Simulation summary

At the r²SCAN level, GaLi2BO4 (I-4, no. 82) shows a static εr of 7.2.

At the r²SCAN level, ZnTe (under uniaxial strain of +1.6% in the [111] direction, other dimensions fixed) shows a static εr of 10.7. In the lab, unstrained ZnTe (cubic, F-43m) shows a static permittivity of 10.4 (300 K).

At the PBEsol level, AuLa2LiO2Se2 (P-4m2, no. 115) (remark: doubtful) shows a static εr of 21.8.

According to PBEsol, GaAuSe2O8 (C2/m, no. 12) has a static εr of 7.4.

According to PBEsol, Ba2AuP (Fm-3m) (remark: doubtful) has a static εr of 37.7.

At the PBEsol level, TaTlKCsSe4 (I222, no. 23) shows a static εr of 11.5.

At the r²SCAN level, BiLi4Cs2Sb (Pmm2, no. 25) (remark: doubtful) shows a static εr of 10.8.

According to PBEsol, KRbP2F8 (C2, no. 5) has a static εr of 7.4.

According to r²SCAN, PbCa3F8 (Pm-3m, no. 221) ((001) plane strained biaxially by +1.6%, remaining dimensions unchanged) has a static εr of 11.4.

According to PBEsol, Al2GaBP4 (R3m, no. 160) ((0001) plane strained biaxially by +2.4%, remaining dimensions unchanged) (remark: doubtful) has a static εr of 12.0.

At the r2SCAN+D3(BJ) level, V2YLaO8 (I-4m2, no. 119) shows a static εr of 11.7.

According to PBEsol, CsI2 (C2/m) (+4.5% shear strain between [010] and [100]) has a static εr of 10.9.